DFT results

wurtzite ZnO [P6$_{3}$mc, No. 186], $\mathrm{Na_{Zn}}$–$\mathrm{Ag_{Zn}}$ pair, charge 0, spin 1, about Cs symmetry, nucleus: Zn with 4 O at 1.95 to 2.02 Å, 3.25 Å from the atom with the most spin, mean of 2 alike by DD-PBE0 on HSE06 geometries (remark: the isotropic part lacks core polarization) => isotropic ⁶⁷Zn hyperfine coupling a -4.55 MHz, axial ⁶⁷Zn hyperfine coupling b (A∥ = a + 2b) 0.48 MHz